Computed values

Within BLYP, orthorhombic PdIrO4 [No. 65] (+2.25% biaxial (001) strain at constant perpendicular cell length) is found to have a magnetic moment of 0.0 Bohr magnetons per atom. tetragonal FeRuSc2 [No. 123] was studied in hybrid DFT (HSE06), where its magnetic moment equals 0.5 Bohr magnetons per atom. As measured, unstrained Pt3Mn (Cu3Au type, Pm-3m) has a saturation moment per atom of 1.01 μB (0 K, ordered state). Cu3Au-type Pt3Mn (+2% biaxial (111) strain at constant perpendicular cell length) was studied in SCAN, where its magnetic moment equals 1.2 Bohr magnetons per atom. Within hybrid DFT (HSE06), monoclinic FeCaOS [No. 4] ((100) biaxial strain, ε = -1.2%) is found to have a magnetic moment of 0.0 Bohr magnetons per atom. ScIrFeGa [F-43m] was studied in hybrid DFT (HSE06), where its magnetic moment equals 0.6 Bohr magnetons per atom. Within SCAN, HfVF6 [Fm-3m] is found to have a magnetic moment of 0.4 Bohr magnetons per atom. Within hybrid DFT (HSE06), tetragonal CoYSi [No. 129] (remark: doubtful: it relaxed to a cell whose proportions differ from the given one's by over 8%) is found to have a magnetic moment of 0.6 Bohr magnetons per atom. Within HISS, MnCr2Se4 [P-1] (remark: doubtful) is found to have a magnetic moment of 0.0 Bohr magnetons per atom.